Calculations on Al substituting for Ni at the metastable form of the coincidence interface of NiAl(110) with N-terminated wurtzite AlN(000-1) (most stable site, one antisite atom per 0.93 nm², matched at 8:11 surface cells, rotated by 12.4°, AlN strained by 3.7% and -2.7%) with r²SCAN (remark: an idealized interface, with no sites tried inside the AlN; the clean interface may be only metastable) yield a distance from the Al antisite atom to the nearest N atom of 1.92 Å, a distance from the Al antisite atom to the nearest Ni atom of 2.38 Å, a net Bader charge of the antisite Al of 1.86 e and a Voronoi cell volume of the Al antisite atom of 14.7 Å³.